At the DFT-HSE06 level, interstitial barium in Ba₄Sb₆O₁₉ (I23, No. 197) (remark: further charges may be stable) shows a double donor level (+1/+2) above Ev of 2.57 eV, a double donor level (+1/+2) below Ec of 0.21 eV, a donor level (0/+1) above Ev of 2.73 eV and a donor level (0/+1) below Ec of 0.05 eV.
According to r2SCAN+rVV10 with HSE06 band edges, magnesium substituting for indium in indium aluminum antimonide (InAlSb₂) (R3m, No. 160) has an acceptor level (-1/0) above Ev of 0.03 eV and an acceptor level (-1/0) below Ec of 1.13 eV.
At the DD-RSH-CAM level, Li on Ca's site in Ca6GaN5 (P63/mcm) shows an acceptor level (-1/0) above Ev of 1.11 eV and an acceptor level (-1/0) below Ec of 0.99 eV.
According to DD-RSH-CAM, the hydrogen interstitial in gallium aluminum phosphide (Ga₇AlP₈) (F4̄3m, No. 216) has a transition level (-1/+1) above Ev of 1.26 eV and a transition level (-1/+1) below Ec of 1.07 eV.